## NaBiTe2 (R3m)
DFT (r2SCAN) results
m_e*: 0.17 mₑ

## TiCrSi3C5 (P3m1, trigonal)
DFT (PBEsol) results
lowest zone-centre optic mode frequency (negative when imaginary): 80.95 cm-1

## Co2AlGe (cobalt aluminum germanide) (P4/mmm, tetragonal), at the lattice parameters of Co2AlSi
DFT (PBEsol) results
lowest zone-centre optic mode frequency (negative when imaginary): 170.0 cm-1

## Co-Cu-In compound CoCu2In2 (P3m1, trigonal), at 16 GPa
MACE-MPA-0 (machine-learned potential) results
remark: without LO-TO splitting
highest phonon wavenumber at q = 0 (without LO–TO splitting): 254 cm-1